First-principles data

OOH(ads) → OH(ads) + O(ads) on the Ir(111) surface by r2SCAN+rVV10//rev-vdW-DF2 (remark: not checked against measurements) => ΔE_rxn (species adsorbed separately) -2.83 eV
gas-phase reaction W(NtBu)2(OiPr)2 → W(NtBu)2(OH)(OiPr) + propene by ωB97M(2)//PBE0-D3(BJ) (remark: not checked against measurements) => enthalpy of activation at 298 K (one step) 246.6 kJ mol⁻¹
Pt(111) slab with a SiCl adsorbate layer, surface cell area 1.29 nm² by r2SCAN+rVV10//rev-vdW-DF2 (remark: the surface itself rearranges) => integral formation energy per adsorbate at 4.7 nm⁻² coverage, vs. SiH4(g), HCl(g) and H2(g) -3.47 eV, integral formation energy per adsorbate at 7.8 nm⁻² coverage, vs. SiH4(g), HCl(g) and H2(g) -3.15 eV
the gas-phase dissociative electron attachment e⁻ + NiFCl → NiF⁻ + Cl by ωB97M-V//ωB97X-D3(BJ) (remark: not checked against measurements; a ground state's spin is unsure; an electronic state is unsure) => Eth (thermochemical, 0 K) 2.70 eV
hexagonal NRe3 (P-6m2, No. 187), cell and coordinates from the r²SCAN meta-GGA by LAK + Boltzmann transport with a constant mean free path (remark: the same calculation in r2SCAN missed its lab check) => ordinary RH at 295 K (H ∥ a, low-field limit, negative if electron-like) 0.180 ×10⁻¹⁰ m³/C, ordinary weak-field Hall coefficient at 295 K with the field along the c axis (negative for electron-like carriers) -1.88 ×10⁻¹⁰ m³/C, ordinary RH at 295 K (low-field limit, directional average, negative if electron-like) -0.506 ×10⁻¹⁰ m³/C
InGaZnO4 (amorphous, low density, 4.75 g/cm³), O atom (neighbours Ga at 1.84 Å (which has 3 O), In at 2.12 Å (5 O), In at 2.13 Å (6 O); 2.94 Å from the defect) at an O vacancy (charge 0; the missing O was bonded to 2 Ga and 1 Zn; nearest metals Zn at 1.3 Å, Ga at 1.6 Å, Ga at 1.7 Å, Ga at 3.5 Å and In at 3.8 Å), broadened by 1 eV, energy scale aligned to the experimental peak of ZnO by LAK with a full core hole on r2SCAN geometries (remark: not checked against measurements; a learned potential made the glass) => σ_peak (O K-edge absorption, 1st of 3 peaks) 0.87 Mb, σ_peak (O K-edge, 2nd of 3 peaks) 0.86 Mb, O K-edge XANES peak cross-section (peak 3 of 3) 0.70 Mb
isolated slab with 16 metal-atom layers built from bulk P42/nmc ZrO2 in the (100) orientation, indices defined for lattice constants 3.6, 3.6, 5.2 Å, nothing adsorbed by LDA on r2SCAN+rVV10 geometries (remark: not checked against measurements) => surface energy per unit area (mean of both faces) 1.53 J m-2, energy with respect to the bulk monoclinic (P21/c) phase 278.5 meV per cation, energy of the uncleaved crystal above the bulk monoclinic phase (space group P21/c) 54.7 meV per cation, unsigned vacuum potential jump ΔV_vac between opposite faces 0.00 eV
a shorted capacitor of monoclinic (P21/c) HfO2 (001) between Si-ended CoSi2(001) electrodes, 8 cation planes thick, clamped to the polar phase's lattice, twofold axis a along the polar phase's long axis, fluorite-type CoSi2 strained to fit the film, abrupt single-domain model by r2SCAN+rVV10 (remark: not checked against measurements) => principal strain ε_min of the electrode constrained to the film lattice (negative if compressive) -5.6 %, algebraically larger principal strain of the electrode made commensurate with the film (compression negative) -1.6 %
SiHCl3* dissociation to SiCl3* and H* on the Co/Si-terminated CoSi(100) surface at a preadsorbed O coverage of 7.7 nm⁻², surface cell area 1.17 nm² by harmonic transition-state theory on rev-vdW-DF2 (remark: this method missed its lab check on clean surfaces' barriers; the surface itself rearranges; the layer rearranges into a lower form than its reference; an adsorbed state may be short-lived; the layer has a lower arrangement that the search missed; counts from the reactant's rearranged layer; the barrier may be too low, as DFT didn't follow the whole path) => log10 of the reverse reaction rate per site in s⁻¹ at unit coverages and 300 °C -0.6
dissociation step P2* → 2P* on the Si-terminated t-WSi2(112) surface by RPBE//rev-vdW-DF2 (remark: the surface itself rearranges) => activation energy (Ea) relative to the adsorbed reactant state 0.38 eV
Ga-substituted Al0.75Sc0.25N in the layered hexagonal phase, kept flat, with Ga at 16.7% cation-site occupancy, εxx = εyy = +1% referred to the wurtzite phase's (0001) plane, one SQS realization, Al28Sc12Ga8N48 by r2SCAN+rVV10 => unit-cell volume per cation site 20.74 Å3, lattice parameter ratio c/a 1.383, in-plane film stress, averaged over the two in-plane directions (tensile > 0) -20.6 GPa
cubic BAs (boron monoarsenide) (F-43m, No. 216), under [110] uniaxial tensile stress by HSE06 on r2SCAN geometries (remark: the same calculation in r2SCAN missed its lab check) => tensile σ_ideal (estimated at r2SCAN ε_peak) 38.1 GPa